{"compound": "Si(111), with one OH on each top Si atom", "system": "etch step (*Si)3Si(OH) + HF(g) + HF(g) → (*Si)3SiF + HF(g) + H2O(g) (HF replacing OH, with a second HF as the proton's relay), 1.15 nm² cell", "method": "r2SCAN+rVV10", "length of the new Si-F bond in the product [Å]": 1.63}
{"compound": "amorphous SiO2 surface bearing 4.1 OH per square nanometer", "system": "etch step (*O)2SiF2 + SF4(g) → (*O)SiF3 + *OSF3 (SF4 breaking the Si-O back bond; once the site has reacted with 1 HF), at the Si that starts bonded to F at 1.57, F at 1.58, O at 1.59 and O at 1.61 Å, whose 1.61 Å bond breaks, 1.45 nm² cell", "method": "r2SCAN+rVV10", "remark": "one patch of a glass that a learned potential made; one site of one small amorphous model; the surface is metastable, as it has a lower form", "length of the new Si-F bond in the product [Å]": 1.58, "length of the new O-S bond in the product [Å]": 1.73}